With MACE-MPA-0+D3(BJ) (machine-learned potential), we obtain for a neutral vacancy on the titanium sublattice (V_Ti) in rutile TiO2 (oxygen-rich, 24 atoms/cell) a formation energy of 5.25 eV.
With PBE, we obtain for neutral antisite selenium on the lead sublattice (Se_Pb) in clausthalite (PbSe) (lead-rich, 32 atoms/cell) (remark: doubtful) a formation energy of 3.83 eV.